DFT results

crystal & space group & functional & result & experiment \\
\hline
ZrTiRh & P4/nmm, tetragonal & r²SCAN & Ti–Rh nearest-neighbor distance 2.68 Å; Zr–Rh nearest-neighbor distance 2.86 Å & - \\
TaV$_4$W$_3$ & Pmmm, orthorhombic & r²SCAN & real part of the dielectric constant at a wavelength of 633 nm 3.3; absorptive part ε$_2$ of the complex permittivity for 633 nm light 24 & - \\
GdScO$_3$ & R$\bar{3}$c, rhombohedral & r²SCAN & crystal density 6.58 g cm⁻³ & GdScO3 (perovskite, Pnma): density = 6.638 g/cm³ (from unit-cell volume) \\
Zr$_2$Se$_2$S & C2/c, monoclinic & r²SCAN & electronic DOS at the Fermi energy 0.50 per eV per atom & - \\